{"formula": "isolated neutral Li–Kr diatomic system", "case": "pair potential normalized to the Coulomb repulsion of the bare nuclei, lowest electronic state obtained", "xc": "scalar-relativistic r2SCAN", "remark": "not checked against measurements", "screening function of the repulsive pair potential at 0.35 Å": 0.152, "screening function of the repulsive pair potential at 0.4 Å": 0.129, "screening function of the repulsive pair potential at 0.45 Å": 0.108, "screening function of the repulsive pair potential at 0.5 Å": 0.0903, "screening function of the repulsive pair potential at 0.6 Å": 0.0638, "screening function of the repulsive pair potential at 0.7 Å": 0.0469}
{"formula": "isolated neutral Sr–Xe diatomic system", "case": "pair potential normalized to the Coulomb repulsion of the bare nuclei, lowest electronic state obtained", "xc": "scalar-relativistic r2SCAN", "remark": "not checked against measurements", "screening function of the repulsive pair potential at 1.4 Å": 0.00336, "screening function of the repulsive pair potential at 1.5 Å": 0.00265, "screening function of the repulsive pair potential at 1.6 Å": 0.00208, "screening function of the repulsive pair potential at 1.8 Å": 0.00125, "screening function of the repulsive pair potential at 2 Å": 0.000751, "screening function of the repulsive pair potential at 2.2 Å": 0.000447}
{"formula": "isolated neutral Pd–Pd atom pair", "case": "pair potential normalized to the Coulomb repulsion of the bare nuclei, lowest electronic state obtained", "xc": "scalar-relativistic r2SCAN", "remark": "not checked against measurements", "screening function of the repulsive pair potential at 1.4 Å": 0.00159, "screening function of the repulsive pair potential at 1.5 Å": 0.00105, "screening function of the repulsive pair potential at 1.6 Å": 0.000664, "screening function of the repulsive pair potential at 1.8 Å": 0.000218, "screening function of the repulsive pair potential at 2 Å": 1.2e-05, "screening function of the repulsive pair potential at 2.2 Å": -7.91e-05}
{"formula": "isolated neutral He–Ne diatomic system", "case": "pair potential normalized to the Coulomb repulsion of the bare nuclei, lowest electronic state obtained", "xc": "scalar-relativistic r2SCAN", "remark": "this method missed its lab check on noble gases' repulsion below 80 eV", "screening function of the repulsive pair potential at 0.25 Å": 0.286, "screening function of the repulsive pair potential at 0.3 Å": 0.227, "screening function of the repulsive pair potential at 0.35 Å": 0.183, "screening function of the repulsive pair potential at 0.4 Å": 0.151, "screening function of the repulsive pair potential at 0.45 Å": 0.128, "screening function of the repulsive pair potential at 0.5 Å": 0.112}
{"formula": "isolated neutral P–Mn diatomic system", "case": "pair potential normalized to the Coulomb repulsion of the bare nuclei, lowest electronic state obtained", "xc": "scalar-relativistic r2SCAN", "remark": "not checked against measurements", "screening function of the repulsive pair potential at 0.5 Å": 0.0716, "screening function of the repulsive pair potential at 0.6 Å": 0.0502, "screening function of the repulsive pair potential at 0.7 Å": 0.0359, "screening function of the repulsive pair potential at 0.8 Å": 0.0245, "screening function of the repulsive pair potential at 0.9 Å": 0.0164, "screening function of the repulsive pair potential at 1 Å": 0.0111}
{"formula": "an isolated pair of neutral Tc and Pd atoms", "case": "lowest electronic state found, the interaction energy over the bare nuclei's repulsion", "xc": "scalar-relativistic r2SCAN", "remark": "not checked against measurements; r2SCAN's free Tc atom has a configuration that isn't the lowest in CCSD(T)", "screening function of the repulsive pair potential at 1 Å": 0.00682, "screening function of the repulsive pair potential at 1.1 Å": 0.00458, "screening function of the repulsive pair potential at 1.2 Å": 0.00307, "screening function of the repulsive pair potential at 1.3 Å": 0.00203, "screening function of the repulsive pair potential at 1.4 Å": 0.00133, "screening function of the repulsive pair potential at 1.5 Å": 0.000871}
{"formula": "isolated neutral Sb–La diatomic system", "case": "pair potential normalized to the Coulomb repulsion of the bare nuclei, lowest electronic state obtained", "xc": "scalar-relativistic r2SCAN", "remark": "not checked against measurements; r2SCAN's free La atom has a configuration that isn't the lowest in CCSD(T)", "screening function of the repulsive pair potential at 2 Å": 0.000262, "screening function of the repulsive pair potential at 2.2 Å": 2.42e-05, "screening function of the repulsive pair potential at 2.4 Å": -0.000113, "screening function of the repulsive pair potential at 2.6 Å": -0.000176}
{"formula": "isolated neutral Si–Nb diatomic system", "case": "pair potential normalized to the Coulomb repulsion of the bare nuclei, lowest electronic state obtained", "xc": "scalar-relativistic r2SCAN", "remark": "not checked against measurements", "screening function of the repulsive pair potential at 1.8 Å": -7.18e-06, "screening function of the repulsive pair potential at 2 Å": -0.000521}
{"formula": "isolated neutral B–Xe diatomic system", "case": "pair potential normalized to the Coulomb repulsion of the bare nuclei, lowest electronic state obtained", "xc": "scalar-relativistic r2SCAN", "remark": "not checked against measurements", "screening function of the repulsive pair potential at 1.6 Å": 0.00265, "screening function of the repulsive pair potential at 1.8 Å": 0.00146, "screening function of the repulsive pair potential at 2 Å": 0.000774, "screening function of the repulsive pair potential at 2.2 Å": 0.000393, "screening function of the repulsive pair potential at 2.4 Å": 0.000180, "screening function of the repulsive pair potential at 2.6 Å": 6.41e-05}
{"formula": "isolated neutral Ba–Pt diatomic system", "case": "pair potential normalized to the Coulomb repulsion of the bare nuclei, lowest electronic state obtained", "xc": "scalar-relativistic r2SCAN", "remark": "not checked against measurements; lacks spin-orbit coupling, which matters here", "screening function of the repulsive pair potential at 1.2 Å": 0.00250, "screening function of the repulsive pair potential at 1.3 Å": 0.00168, "screening function of the repulsive pair potential at 1.4 Å": 0.00111, "screening function of the repulsive pair potential at 1.5 Å": 0.000713, "screening function of the repulsive pair potential at 1.6 Å": 0.000428, "screening function of the repulsive pair potential at 1.8 Å": 8.36e-05}
{"formula": "isolated neutral Cs–Tl diatomic system", "case": "pair potential normalized to the Coulomb repulsion of the bare nuclei, lowest electronic state obtained", "xc": "scalar-relativistic r2SCAN", "remark": "not checked against measurements", "screening function of the repulsive pair potential at 0.9 Å": 0.00844, "screening function of the repulsive pair potential at 1 Å": 0.00597, "screening function of the repulsive pair potential at 1.1 Å": 0.00425}
{"formula": "isolated neutral Cr–Ge diatomic system", "case": "pair potential normalized to the Coulomb repulsion of the bare nuclei, lowest electronic state obtained", "xc": "scalar-relativistic r2SCAN", "remark": "not checked against measurements", "screening function of the repulsive pair potential at 0.25 Å": 0.186, "screening function of the repulsive pair potential at 0.3 Å": 0.145, "screening function of the repulsive pair potential at 0.35 Å": 0.116, "screening function of the repulsive pair potential at 0.4 Å": 0.0925, "screening function of the repulsive pair potential at 0.45 Å": 0.0719, "screening function of the repulsive pair potential at 0.5 Å": 0.0565}
{"formula": "isolated neutral Rb–Tl diatomic system", "case": "pair potential normalized to the Coulomb repulsion of the bare nuclei, lowest electronic state obtained", "xc": "scalar-relativistic r2SCAN", "remark": "not checked against measurements; lacks spin-orbit coupling, which matters here", "screening function of the repulsive pair potential at 1.8 Å": 0.000562, "screening function of the repulsive pair potential at 2 Å": 0.000316, "screening function of the repulsive pair potential at 2.2 Å": 0.000170, "screening function of the repulsive pair potential at 2.4 Å": 8.36e-05, "screening function of the repulsive pair potential at 2.6 Å": 3.29e-05, "screening function of the repulsive pair potential at 2.8 Å": 5.18e-06}
{"formula": "isolated neutral Na–In diatomic system", "case": "pair potential normalized to the Coulomb repulsion of the bare nuclei, lowest electronic state obtained", "xc": "scalar-relativistic r2SCAN", "remark": "not checked against measurements", "screening function of the repulsive pair potential at 0.5 Å": 0.0677, "screening function of the repulsive pair potential at 0.6 Å": 0.0461, "screening function of the repulsive pair potential at 0.7 Å": 0.0327, "screening function of the repulsive pair potential at 0.8 Å": 0.0240, "screening function of the repulsive pair potential at 0.9 Å": 0.0176, "screening function of the repulsive pair potential at 1 Å": 0.0125}
{"formula": "an isolated pair of neutral V and Zn atoms", "case": "lowest electronic state found, the interaction energy over the bare nuclei's repulsion", "xc": "scalar-relativistic r2SCAN", "remark": "not checked against measurements", "screening function of the repulsive pair potential at 0.25 Å": 0.189, "screening function of the repulsive pair potential at 0.3 Å": 0.147, "screening function of the repulsive pair potential at 0.35 Å": 0.117, "screening function of the repulsive pair potential at 0.4 Å": 0.0953, "screening function of the repulsive pair potential at 0.45 Å": 0.0752, "screening function of the repulsive pair potential at 0.5 Å": 0.0587}
{"formula": "isolated neutral Cl–Ge diatomic system", "case": "pair potential normalized to the Coulomb repulsion of the bare nuclei, lowest electronic state obtained", "xc": "scalar-relativistic r2SCAN", "remark": "not checked against measurements", "screening function of the repulsive pair potential at 0.2 Å": 0.260, "screening function of the repulsive pair potential at 0.25 Å": 0.201, "screening function of the repulsive pair potential at 0.3 Å": 0.155, "screening function of the repulsive pair potential at 0.35 Å": 0.123, "screening function of the repulsive pair potential at 0.4 Å": 0.0996, "screening function of the repulsive pair potential at 0.45 Å": 0.0824}
{"formula": "an isolated pair of neutral Ca and Rb atoms", "case": "lowest electronic state found, the interaction energy over the bare nuclei's repulsion", "xc": "scalar-relativistic r2SCAN", "remark": "not checked against measurements", "screening function of the repulsive pair potential at 3.25 Å": 0.000114, "screening function of the repulsive pair potential at 3.5 Å": 2.96e-05, "screening function of the repulsive pair potential at 3.75 Å": -3.8e-05}
{"formula": "an isolated pair of neutral H and Xe atoms", "case": "lowest electronic state found, the interaction energy over the bare nuclei's repulsion", "xc": "scalar-relativistic r2SCAN", "remark": "not checked against measurements", "screening function of the repulsive pair potential at 1.2 Å": 0.0111, "screening function of the repulsive pair potential at 1.3 Å": 0.00837, "screening function of the repulsive pair potential at 1.4 Å": 0.00637, "screening function of the repulsive pair potential at 1.5 Å": 0.00488, "screening function of the repulsive pair potential at 1.6 Å": 0.00375, "screening function of the repulsive pair potential at 1.8 Å": 0.00219}
{"formula": "an isolated pair of neutral Be and I atoms", "case": "lowest electronic state found, the interaction energy over the bare nuclei's repulsion", "xc": "scalar-relativistic r2SCAN", "remark": "not checked against measurements", "screening function of the repulsive pair potential at 0.125 Å": 0.396, "screening function of the repulsive pair potential at 0.15 Å": 0.347, "screening function of the repulsive pair potential at 0.2 Å": 0.273, "screening function of the repulsive pair potential at 0.25 Å": 0.215, "screening function of the repulsive pair potential at 0.35 Å": 0.138, "screening function of the repulsive pair potential at 0.4 Å": 0.114}
{"formula": "isolated neutral Cr–Kr diatomic system", "case": "pair potential normalized to the Coulomb repulsion of the bare nuclei, lowest electronic state obtained", "xc": "scalar-relativistic r2SCAN", "remark": "not checked against measurements", "screening function of the repulsive pair potential at 2 Å": 0.000425, "screening function of the repulsive pair potential at 2.2 Å": 0.000218, "screening function of the repulsive pair potential at 2.4 Å": 0.000114, "screening function of the repulsive pair potential at 2.6 Å": 6.06e-05, "screening function of the repulsive pair potential at 2.8 Å": 3.22e-05, "screening function of the repulsive pair potential at 3 Å": 1.62e-05}
{"formula": "an isolated pair of neutral Na and Al atoms", "case": "lowest electronic state found, the interaction energy over the bare nuclei's repulsion", "xc": "scalar-relativistic r2SCAN", "remark": "not checked against measurements", "screening function of the repulsive pair potential at 0.8 Å": 0.0364, "screening function of the repulsive pair potential at 0.9 Å": 0.0251, "screening function of the repulsive pair potential at 1 Å": 0.0177, "screening function of the repulsive pair potential at 1.1 Å": 0.0129, "screening function of the repulsive pair potential at 1.2 Å": 0.00976, "screening function of the repulsive pair potential at 1.3 Å": 0.00758}
{"formula": "isolated neutral Cu–In diatomic system", "case": "pair potential normalized to the Coulomb repulsion of the bare nuclei, lowest electronic state obtained", "xc": "scalar-relativistic r2SCAN", "remark": "not checked against measurements", "screening function of the repulsive pair potential at 2.2 Å": -0.000205}
{"formula": "isolated neutral Mg–Se diatomic system", "case": "pair potential normalized to the Coulomb repulsion of the bare nuclei, lowest electronic state obtained", "xc": "scalar-relativistic r2SCAN", "remark": "not checked against measurements", "screening function of the repulsive pair potential at 1.1 Å": 0.00848, "screening function of the repulsive pair potential at 1.2 Å": 0.00629, "screening function of the repulsive pair potential at 1.3 Å": 0.00462, "screening function of the repulsive pair potential at 1.4 Å": 0.00327, "screening function of the repulsive pair potential at 1.5 Å": 0.00218, "screening function of the repulsive pair potential at 1.6 Å": 0.00131}
{"formula": "isolated neutral Al–Tl diatomic system", "case": "pair potential normalized to the Coulomb repulsion of the bare nuclei, lowest electronic state obtained", "xc": "scalar-relativistic r2SCAN", "remark": "not checked against measurements", "screening function of the repulsive pair potential at 0.25 Å": 0.163, "screening function of the repulsive pair potential at 0.3 Å": 0.126, "screening function of the repulsive pair potential at 0.35 Å": 0.0988, "screening function of the repulsive pair potential at 0.4 Å": 0.0790, "screening function of the repulsive pair potential at 0.45 Å": 0.0634, "screening function of the repulsive pair potential at 0.5 Å": 0.0512}